tetragonal Ba<sub>2</sub>AuInO<sub>4</sub> (space group P4/mmm, tetragonal) was studied in SCAN, where its energy at which optical absorption first reaches 10 per micrometre equals 3.684 eV, its reflectivity at 589 nm equals 15.35 %, its n(589 nm) equals 2.288, its 589 nm extinction coefficient equals 0.000, its n(193 nm) equals 1.918 and its 193 nm extinction coefficient equals 0.985.
tetragonal NiCu<sub>2</sub>Al (space group P4/mmm, tetragonal) was studied in PET-OMat-S (machine-learned potential), where its modulus of rigidity (Hill average) equals 61.29 GPa, its E<sub>VRH</sub> equals 162.0 GPa, its elastic stiffness constant C<sub>11</sub> equals 191.6 GPa, its elastic stiffness constant C<sub>12</sub> equals 143.5 GPa, its elastic stiffness constant C<sub>13</sub> equals 121.9 GPa and its elastic stiffness constant C<sub>33</sub> equals 201.6 GPa.